1. clean Cu(111), reaction C4H7O2* → C3H7* + CO2 at a full inhibitor layer of butanoic acid (bound by nPrCOOH → C4H7O2* + ½ H2; 6.1 per nm²), 1.48 nm² surface unit cell: r2SCAN+rVV10 C-C distance at the transition state, for a bond that the reaction breaks 2.22 Å, shorter of the two scissile oxygen–copper bond distances at the transition state 2.60 Å, oxygen–copper distance in the transition state for the longer of the two such bonds broken in the reaction 2.72 Å, lower bound on the imaginary frequency along the reaction coordinate at the transition state 260 cm-1